DFT results

CaTi2O4-type MgCr₂O₄; r2SCANh; G (polycrystalline average): 110 GPa; polycrystalline Young's modulus E: 281 GPa; effective isotropic Poisson ratio: 0.277; C11: 419 GPa; C12: 121 GPa; C13: 76.7 GPa
BaAl₄Se₇ [#7], at the r2SCAN+rVV10 geometry; HSE06 hybrid DFT; calculated VBM–CBM gap: 3.3 eV
CsCl-type TlCl; HSE06, corrected for spin-orbit coupling; calculated VBM–CBM gap: 2.5 eV [experimental value: band gap = 3.2 eV (cubic)]
pyrite-type OsS2 [Pa-3]; HSE06 hybrid DFT; unit cell dimension a: 5.604 Å [experimental value: a = 5.62 Å (pyrite type)]